Calculated properties

r²SCAN on HSE06 geometries run on diamond cubic Si (Fd-3m), Al interstitial, charge +2, spin 1/2, about Td symmetry, nucleus: Si with 4 Si at 2.36 to 2.43 Å and 1 Al at 2.77 Å, 2.77 Å from the atom with the most spin, mean of 6 alike finished: net unpaired spin inside the atomic Voronoi polyhedron = 0.016 electrons
r²SCAN on HSE06 geometries run on 4H-SiC (P63mc), Ti on Si's site next to a vacancy of Si, 4H polytype, charge -3, spin 1/2, on the hexagonal site of Si and the quasi-cubic site of Si, about C1 symmetry, nucleus: Si with 4 C at 1.83 to 1.90 Å, 1.83 Å from the atom with the most spin finished: net unpaired spin inside the atomic Voronoi polyhedron = 0.004 electrons